Calculated properties

Crystal	Space group	Case	Functional	Result
Mo$_5$As$_4$	I4/m	-	PET-OMat-S (machine-learned potential)	atomic volume 17 Å³ per atom
ζ′-Au$_5$Sn	-	neutral Au-on-Sn antisite (AuSn), 24 atoms per supercell	GGA-PBE	density of states within about 0.4 eV of the Fermi energy 0.299 states/eV per atom